DFT results

Within HSE06, the Te_{As} defect (site 3 of 5) in Ga6PAs5 in Pm (1 in 10) (remark: doubtful: it includes the strain energy of another functional's geometry) is found to have a ΔE_sub of 1.43 eV. A neutral S vacancy (site 5 of 5) in Mg2Cd3S5 in R3m (30-atom cell) was studied in CAM-B3LYP, where its calculated widest DOS gap near the Fermi level EF equals 4.821 eV and its calculated highest occupied to lowest unoccupied eigenvalue gap equals 4.821 eV. Within PBEsol, Ag substituting for Al in NbRu2Al in Fm-3m (1 in 8) is found to have a ΔE_sub of 3.16 eV. Within r2SCAN+D3(BJ), an isolated sheet of ZnPS3 in R-3 (4 layers) is found to have a cleaving energy of 0.32 J/m².